DFT results

Q: What does DFT (r2SCAN) give for NbAl3 (I4/mmm, no. 139) (tI8 D0₂₂, shear loading on (001) toward [110], all other stresses relaxed)?
A: The separation of the niobium–aluminum neighbours most extended by the load when sheared to 17.5% strain is 3.118 angstrom.